Simulation summary

HSE06 run on orthorhombic strontium zirconate [Pnma, orthorhombic], (100) face, 11.8 Å thick film finished: E_vac − E_VBM = 6.82 eV
PBE run on 2H-zinc sulfide, (11-20) face, 7.7 Å thick film finished: E_vac − E_VBM = 6.23 eV; vs measured: ZnS (phase not stated): ionisation energy 7.5 eV (photothreshold)